First-principles data

PBEsol gives a neutral Bi vacancy in CaLa₂CBi in P4/mmm (30 atoms per supercell, pure elements as reference) a formation energy of 4.11 eV. r²SCAN+D3(BJ)-ATM gives a neutral Br vacancy in PtCs₂Cl₂Br₂ in Pmm2 (28 atoms per supercell, pure elements as reference) a formation energy of 2.85 eV. SevenNet-0 (machine-learned potential) predicts that a neutral Ga vacancy (site 6 of 6) in Ga₆PSb₅ in P3m1 (36 atoms per supercell, pure elements as reference) has a formation energy of 1.14 eV. PET-OMat-S (machine-learned potential) predicts that a neutral Cu interstitial in Na2LiIrCl6 in R3 (40-atom cell, from the pure elements) has a formation energy of 0.91 eV.